ordered In0.125Ga0.75Al0.125P (space group P1), point defect Vac(Ga)⁰ (site 2 of 6), supercell size: 32 atoms, reference: pure elements | PET-OMat-S+D3(BJ) (machine-learned potential) | formation energy 2.72 eV
Mg2AuAg (110) (space group Fm-3m), film thickness 4.6 Å | r2SCAN meta-GGA | mean distance to the nearest neighbour 2.776 Å | distance between the film's outermost nuclei 2.514 Å | shortest distance between two atoms 2.758 Å